{"compound": "Mo(C6H6)2 adsorbed on silicon (100)-(2×1) with one OH and one H on every dimer, the OH groups lined up on the same side of the row", "system": "0.85 intact molecules per nm²", "method": "RPBE-D3//r²SCAN+rVV10", "remark": "not checked against measurements; the surface is metastable, as it has a lower form", "E_ads (negative for stable adsorption) [eV]": -0.83}
{"compound": "AlI3 on NiAl(110) with mixed Al/Ni termination and an iPr-amd precoverage of 1.2 per nm²", "system": "1.64 nm² cell, iPr-amd: N,N'-diisopropylacetamidinate", "method": "r²SCAN+rVV10//rev-vdW-DF2", "remark": "the same calculation in rev-vdW-DF2 missed its lab check on clean surfaces; a bond is so stretched that an adsorbate may be little more than its pieces; an adsorbed state may be short-lived; it may split as it lands", "adsorption energy (negative values indicate binding) [eV]": -2.28}
{"compound": "AlI3 adsorbed on Al-terminated Al3Ti(110) precovered with 3.6 N(CH3)2 per nm²", "system": "1.4 nm² cell", "method": "RPBE//rev-vdW-DF2", "remark": "the same calculation in rev-vdW-DF2 missed its lab check on clean surfaces; the layer rearranges into a higher form than its reference, and a lower one may exist", "adsorption energy (negative values indicate binding) [eV]": 0.72}
{"compound": "PH3 adsorbed on bare Ru(10-10)", "system": "coverage 1.09 per nm², intact", "method": "vdW-DF2", "remark": "the same calculation in r2SCAN+rVV10 missed its lab check; at best metastable, as a reacted form is lower in r2SCAN+rVV10", "E_ads (negative for stable adsorption) [eV]": -1.24}